Computed values

formula; symmetry; case; method; result
InAuMg; F-43m; point defect Ag_In, 1 of 16 replaced; MACE-MPA-0 (machine-learned potential); ΔE_sub 0.54 eV
V2Mg2O7; C2/m; neutral point defect Va_O (2-fold site), 33-atom simulation cell; SOGGA; "net μ_spin per cell 1.999 μ_B; largest atomic spin magnetic moment 0.749 μ_B"
MgZn2S2Se; Imm2; (100) surface, 3.9 Å film; BEEF-vdW; VBM depth below vacuum 6.37 eV
BiAu2Pd2; P4/mbm; (100) facet, 3.6 Å thick film; DFT-PBEsol; work function φ 4.89 eV